First-principles data

L12 AgCu₃ in Pm-3m, No. 221 was studied in HSEsol, where its Hill shear modulus equals 46.88 GPa, its Young's modulus (Voigt–Reuss–Hill average) equals 125.9 GPa, its elastic stiffness coefficient c11 equals 164.7 GPa, its elastic stiffness coefficient c12 equals 117.4 GPa, its elastic stiffness coefficient c44 equals 73.98 GPa and its Poisson's ratio (Voigt–Reuss–Hill average) equals 0.343. Within LDA, ZnHgS₂ in P3m1, No. 156 is found to have a Hill shear modulus of 23.03 GPa, a Young's modulus (Voigt–Reuss–Hill average) of 62.45 GPa, an elastic stiffness coefficient c11 of 96.91 GPa, an elastic stiffness coefficient c12 of 54.76 GPa and an elastic stiffness coefficient c13 of 53.73 GPa. Within Stillinger-Weber (force field), Zn₅S₄Se in R3m, No. 160 is found to have a Hill shear modulus of 27.11 GPa, a Young's modulus (Voigt–Reuss–Hill average) of 73.34 GPa, an elastic stiffness coefficient c11 of 118.4 GPa, an elastic stiffness coefficient c12 of 63.31 GPa, an elastic stiffness coefficient c13 of 63.45 GPa and an elastic stiffness coefficient c33 of 130.1 GPa. Ti₂GaSb₃ in P-4m2, No. 115 was studied in PET-OMAD-S (machine-learned potential), where its Hill shear modulus equals 65.48 GPa, its Young's modulus (Voigt–Reuss–Hill average) equals 160.2 GPa, its elastic stiffness coefficient c11 equals 155.0 GPa, its elastic stiffness coefficient c12 equals 77.61 GPa, its elastic stiffness coefficient c13 equals 53.69 GPa and its elastic stiffness coefficient c33 equals 190.2 GPa.